With RPBE//r2SCAN+rVV10, we obtain for the reaction Zr* + 4 F* + 2 CH3CN(g) → Zr vacancy + ZrF4(CH3CN)2(g) at a top Zr atom (originally bonded to 6 F) on β-ZrF4(100) (1.54 nm² cell) (remark: not checked against measurements) an overall reaction energy per atom removed of 0.03 eV.
With r2SCAN molecular dynamics, we obtain for the recoil ejection of H from the surface of initially bare Mo(110), then modified (added H: 21.5 per nm²) (kick along the outward normal to the H atom, which has 2 H-Mo bonds to the surface and is outermost, 0.84 nm² cell at 0 K, one trajectory after a recoil of 2.728 eV) a magnetic moment within the H's atomic spheres (at 2.45 fs) of 0.00 μB, a magnetic moment within the H's atomic spheres (at 5.54 fs) of 0.00 μB, a magnetic moment within the H's atomic spheres (at 10.3 fs) of 0.31 μB, a magnetic moment within the H's atomic spheres (at 17.54 fs) of 0.36 μB and a magnetic moment within the H's atomic spheres (at 25.28 fs) of 0.38 μB.
Calculations on the reaction SiH3OC(CH3)(CHC(CH3)(O))* → acac* + SiH3* on Ni/Si-terminated NiSi(010) (axes b < a < c) (acac: acetylacetonate) with harmonic transition-state theory on RPBE//rev-vdW-DF2 (remark: a pose with a barely broken bond is lower) yield a log10 of the backward rate constant in s⁻¹ (300 °C, per site at unit coverages) of 2.8.
With hybrid DFT (HSE06), we obtain for O vacancy with added S near the amorphous HfO2/amorphous InGaZnO4 interface (0.8 Å into the amorphous InGaZnO4 from interface 1) (remark: one site in one model; the passivant doesn't stay bonded at the defect) a net spin moment (charge state +6) of 0.00 μB, a length of the S atom's shortest bond, to O (charge state +6) of 1.487 Å and an intrinsic atomic orbital (IAO) charge of the S atom (charge state +6) of 1.70 e.
With RPBE//r2SCAN+rVV10, we obtain for the reaction O-Zr(C5H5)(NMe2)2* + H2O → O-Zr(C5H5)(NMe2)(OH)* + HNMe2 (co-reactant's ligand exchange; following O-H* + ZrCp(NMe2)3 → O-Zr(C5H5)(NMe2)2* + HNMe2; the grafted Zr is bonded to one O and one OH of the surface) on amorphous HfO2 with 6.7 × 10¹⁴ OH groups/cm² (1.19 nm² cell) (remark: r2SCAN+rVV10 missed its lab check on barriers; one patch of a glass that a learned potential made) an activation barrier (from the adsorbed state) of 0.67 eV, a transition-state energy (relative to the separated reactants) of 0.47 eV, a reverse barrier (from an intermediate) of 0.89 eV and an overall barrier (largest rise from any state to a later one, desorption included) of 0.67 eV.
Calculations on an O atom (bonded to 3 Ga; 2.36 Å from the defect) at an O vacancy (charge 0; the missing O was bonded to 3 Ga; nearest metals Ga at 1.5 Å, Ga at 1.5 Å, Ga at 2.4 Å, Ga at 3.0 Å and Ga at 3.0 Å) in indium gallium oxide (amorphous, 1 In per 2 Ga) with HSE06 on r2SCAN geometries (remark: such values missed their lab check; a learned potential made the glass) yield a quadrupole coupling C_Q of ¹⁷O of 6.53 MHz.
With DFT (r2SCAN), we obtain for a Si vacancy with added 3 H near the interface of nitrided SiO2 on 4H-SiC(11-20) (2.2 Å into the 4H-SiC from interface 1) (remark: one site in one model; the defect moves or rebonds away from this site; not checked against measurements) a binding energy (positive if bound) relative to 3 separate atoms of interstitial H 6.8 Å into the 4H-SiC (Fermi level at the VBM of 4H-SiC) of 6.14 eV.
With BEEF-vdW on rescaled rev-vdW-DF2 geometries, we obtain for Ta in place of one N atom 4.3 Å below the TiN(100) surface (Ta relaxes off the site) (remark: the same calculation in rev-vdW-DF2 missed its lab check on pure metals) a substitution energy (Ta taken from solid Ta, N returned to gaseous NH3 minus 3/2 H2) of 10.98 eV.
Calculations on AlH(CH3)2* → AlH(CH3)* + CH3* on Al3Ta(110) with Al termination and a N(CH3)2 precoverage of 3.6 per nm² (1.4 nm² cell) with harmonic transition-state theory on optB88-vdW//rev-vdW-DF2 (remark: the same calculation in rev-vdW-DF2 missed its lab check on clean surfaces' barriers; the layer rearranges into a higher form than its reference, and a lower one may exist; only an estimate, as no saddle converged) yield a log10 of the forward rate constant in s⁻¹ (200 °C) of 11.1, a log10 of the forward rate constant in s⁻¹ (300 °C) of 11.5 and a log10 of the forward rate constant in s⁻¹ (400 °C) of 11.7.
Calculations on the band of the Al-O stretch of OH bonded to two Al (mixed with the bend of OH bonded to two Al; 2 modes per cell) at the reacting site after the step Ru(dmbd)(CO)3 → Ru(dmbd)(CO)2* + CO (dmbd = 2,3-dimethylbutadiene) on hydroxylated α-Al2O3(0001), with 15.3 bridging OH per nm² (1.4 nm² cell) with DFT (PBEsol) (remark: the product may have lower forms) yield a mean length of the stretching bonds of 1.826 Å.
With DFT (r2SCAN), we obtain for a Zn atom (bonded to 4 O at 1.92 to 2.00 Å) (the lower in coupling of 2 such) in amorphous In-Zn oxide (In:Zn = 1:2) (defect-free, quenched sample 3) (remark: such values missed their lab check; a learned potential made the glass) a quadrupole coupling C_Q of ⁶⁷Zn of -19.7 MHz and a field-gradient asymmetry η of 0.26.
Calculations on interstitial-type O defect near the interface of an orthorhombic HfO2(100) layer on non-crystalline SiO2 (1.2 Å into the amorphous SiO2 from interface 1, bonded to 2 O at charge +2, bonded to 1 Hf + 1 Si at charge -2) with hybrid DFT (HSE06) (remark: one site in one model; shallow levels aren't counted; includes a wider rearrangement of the stack; the defect moves or rebonds away from this site; its depth differs with its charge) yield a stable charge with the Fermi level at the VBM of orthorhombic HfO2 of 2 e and a stable charge with the Fermi level at the CBM of orthorhombic HfO2 of -2 e.
With DFT-LDA, we obtain for Pca2₁ HfO2 with Y on 12.5% and W on 6.25% of the cation sites (stress-free, one quasi-random Hf26Y4W2O64 cell, single domain, axis 1 the long one and 3 along the polarization as counted from fluorite) (remark: not checked against measurements) an elastic constant C11 of 368 GPa, an elastic constant C22 of 381 GPa, an elastic constant C33 of 371 GPa, an elastic constant C23 of 130 GPa, an elastic constant C13 of 118 GPa and an elastic constant C12 of 148 GPa.
With HSE06-D3(BJ)//r2SCAN+rVV10, we obtain for the reaction O-WF5* + Me2NNH2 → O-WF4(NHNMe2)* + HF (co-reactant's ligand exchange; following O-H* + WF6 → O-WF5* + HF; the grafted W is bonded to one O of the surface) on α-cristobalite SiO2(101) slab with 4.9 single Si–OH groups per square nanometer of surface (1.63 nm² cell) a theoretical gap of the thin slab with its surface states (before the step) of 4.51 eV, a highest occupied level of the slab (before the step, relative to vacuum) of -9.41 eV, a lowest unoccupied level of the slab (before the step, relative to vacuum) of -4.90 eV, a theoretical gap of the thin slab with its surface states (at the transition state) of 4.19 eV, a theoretical gap of the thin slab with its surface states (after the step, with any gaseous product gone) of 4.22 eV and a highest occupied level of the slab (after the step, with any gaseous product gone, relative to vacuum) of -7.98 eV.
With RPBE on r2SCAN+rVV10 geometries, we obtain for the short-circuited TiN(111)/Pca2_1-Hf0.5Zr0.5O2(001)/TiN(111) heterostructure with each electrode terminated by its Ti plane (8 cation planes thick, ordered alloy, rock-salt TiN strained to fit the film, abrupt single-domain model, polarization counted from cubic fluorite, with 1/2 O removed and 1/2 F added for each outermost cation at its top interface, polarized away from the top interface) (remark: not checked against measurements; the film became distorted at an interface; the reference film became distorted at an interface) a shift of the top interface's electron barrier from the stoichiometric interface's of 0.00 eV.
With DFT (r2SCAN), we obtain for the Σ9 (221) symmetric tilt boundary about [1-10] in fcc Al, with Cd on an Al site (one Cd atom per 0.48 nm² of boundary, pulled along its normal at 0 K with the lateral lattice held, 80-site bicrystal 5.6 Å across at its narrowest with boundaries 14 Å apart, strain counted from the clean bicrystal's length) a distance between the Al-Al neighbours that the load stretches most (at the highest stress) of 4.31 Å, a radius of the largest void, to the nearest nucleus (at the highest stress) of 2.5 Å and a largest lateral slip between neighbouring atoms (at the highest stress) of 0.8 Å.
Calculations on an I atom (in H2ISi; bonded to Si; accepting 2 H bonds from O) of reacted SiH2I2 (split into H2ISi (on O) and I (on Ti)) on hydroxylated anatase TiO2(001), with 4.7 terminal OH per nm² (coverage 0.78 per nm²) with PBEsol ΔSCF on r2SCAN+rVV10 geometries (remark: not checked against measurements; the real surface's full reconstruction is left out; other products may be lower) yield a core-level I 3d5/2 binding-energy shift (relative to I bonded to Si in gaseous SiH2I2) of -1.26 eV.
With binary-encounter-Bethe (BEB) theory on G0W0 levels//ωB97X-D3(BJ), we obtain for gaseous Se(OEt) (name: ethoxoselenium) (remark: not checked against measurements) a total electron-impact ionization cross section at 10 eV of 0.267 Å², a total electron-impact ionization cross section at 12 eV of 0.873 Å², a total electron-impact ionization cross section at 15 eV of 2.13 Å², a total electron-impact ionization cross section at 20 eV of 4.64 Å², a total electron-impact ionization cross section at 30 eV of 8.30 Å² and a total electron-impact ionization cross section at 50 eV of 11.2 Å².
With HSE06 at r2SCAN's lattice, we obtain for Al on Hf's site next to N on O's site in HfZrO4 [Pc] (polar orthorhombic phase, Hf and Zr in alternate (001) planes, charge +3, at a 3-fold site of O, C1 symmetry, local vibrational mode: the 2nd highest of 2, an asymmetric O-N-O stretch) (remark: its lab check passed, but had no case like this) a harmonic wavenumber of 1059 cm-1.
Calculations on an O atom (bonded to 3 In; to 3 In and 1 Ga without the defect; 2.77 Å from the defect) at an O vacancy holding one H (charge +1; as H on metal; the missing O was bonded to 4 In; nearest metals In at 2.1 Å, In at 2.2 Å, In at 2.6 Å, In at 2.6 Å and In at 3.7 Å) in In-Ga-Zn oxide (amorphous, 3:1:1 metal atomic ratio) with LAK on r2SCAN geometries (remark: such values missed their lab check; a learned potential made the glass) yield a quadrupole coupling C_Q of ¹⁷O of 4.01 MHz.
Calculations on a titanium–oxygen defect pair (Ti_Zr–O_i) in monoclinic ZrO2 (in its lowest form at each charge) with DFT (r2SCAN) (remark: not checked against measurements) yield a relaxation volume (charge -2, Fermi level at the valence band top) of -1.6 Å³, a relaxation volume (charge -2, Fermi level at the conduction band bottom) of -1.9 Å³, a slope of the formation energy with tensile biaxial strain in the (001) plane (charge -2, Fermi level at the valence band top) of 99 meV/% and a slope of the formation energy with tensile strain under uniaxial stress along [100] (charge -2, Fermi level at the valence band top) of 24 meV/%.
Calculations on random substitution of copper by antimony in cubic Cu [Fm-3m, cubic] (12.0 per 100 lattice sites, atoms at rest, averaged over directions) with PBEsol + Kubo-Greenwood (remark: the lattice partly rebuilt itself on relaxing; a cell changed shape, which a film might not allow) yield a residual resistivity of 43.1 μΩ cm and a residual resistivity per defect concentration of 3.6 μΩ cm per % of sites.
Calculations on the etch step (*As)2(*AsBr)GaBr → the surface without it + GaBr(g) (GaBr leaving; once the site has reacted with 1 Br2) on bare In0.5Ga0.5As(110) (1.46 nm² cell) with r2SCAN+rVV10 (remark: the alloy is an ordered stand-in) yield a zero-point correction to the reaction energy (to the separated products) of -0.05 eV.
With DFT (r2SCAN), we obtain for interfacial In at coincident Cu(111)/3C-SiC(-1-1-1) (C-terminated) (most stable site, one solute atom per 0.72 nm², matched at 13:9 surface cells, rotated by 13.9°, SiC strained by -1.4% and -1.4%) (remark: an idealized interface, with no sites tried inside the SiC) a shortest In-C distance from the solute of 2.15 Å, a shortest In-Cu distance from the solute of 2.58 Å, a Bader charge of the In solute of 0.61 e, a Hirshfeld magnetic moment of the In solute of 0.00 μB and a Voronoi volume of the In solute of 12.7 Å³.